Simulation summary

- cubic perovskite CsYbCl3 (Pm-3m, cubic), uniaxial [110] strain of +0.8%: SG4 (remark: 4f levels left out) calculated minimum direct band gap 5.617 eV